DFT results

1. Ag$_2$GeSeTe$_2$ in #8: hybrid DFT (HSE06) calculated largest E$_g$ near the Fermi energy 0.623 eV, calculated energy separation between the highest filled and lowest empty states 0.623 eV
2. TaWGe2Si2 in P4/mmm, neutral Si-on-Ge antisite, 24-atom cell: hybrid DFT (HSE06) density of states within about 0.4 eV of the Fermi energy 0.192 states/eV per atom
3. Rh$_2$AgZn$_3$ in #123: DFT-PBEsol density of states within about 0.2 eV of the Fermi energy 0.258 states/eV per atom, arithmetic mean of the Voigt and Reuss shear moduli 64.04 GPa, Hill-averaged Young's modulus 169.6 GPa, second-order elastic constant C$_{11}$ 206.0 GPa, second-order elastic constant C$_{12}$ 148.8 GPa, second-order elastic constant C$_{13}$ 129.0 GPa
4. (0 1 0)-oriented MgZn$_2$O$_3$ surface in #31, film 9.6 angstroms in thickness: DFT (LDA) (remark: doubtful: it includes the strain energy of another functional's geometry) surface formation energy 1.52 J/m^2
5. MgBeHg$_6$S$_8$ in #216: DFT (r2SCAN) V/N 23.9 A^3/atom
6. (1 0 0)-oriented V$_2$WSi$_2$ surface in #127, film 12.9 angstroms in thickness: DFT-PBEsol surface formation energy 2.61 J/m^2
7. ZrMoO4 in I41/amd: hybrid DFT (HSE06) calculated largest E$_g$ near the Fermi energy 2.950 eV, calculated energy separation between the highest filled and lowest empty states 2.950 eV, highest spin moment of any atom 1.454 μB
8. TiNi$_5$Cu$_2$ in #139: MACE-MPA-0 (machine-learned potential) enthalpy of formation -0.23 eV/atom
9. CaWO$_4$ in #15, substitutional rhenium on the tungsten site (ReW), 1-in-4 replacement: r2SCAN+rVV10 substitution energy 3.14 eV
10. Ru$_9$Ir$_5$ in #156, substitutional copper on the iridium site (CuIr) (site 2 of 5), 20% Cu doping: DFT (LDA) density of states within about 0.4 eV of the Fermi energy 0.862 states/eV per atom
11. HfSe in I41md, (100) surface, 10.6 Å film: TASK conduction band minimum below the vacuum level 3.64 eV
12. Hf2Ta3NbW2Si4 in Pm: DFT (r2SCAN) V/N 16.2 A^3/atom